Computed values

## AlCrGe (space group Fdd2, No. 43)
r2SCAN results
density: 5.71 g/cm³
energy above competing phases: 108 meV/atom
cohesive energy: 3.70 eV/atom
states at Fermi level: 0.40 per eV per atom

## AuBa2BrI4 (space group C2/m, No. 12)
HSE06 results
computed least direct gap: 4.33 eV
density: 4.92 g/cm³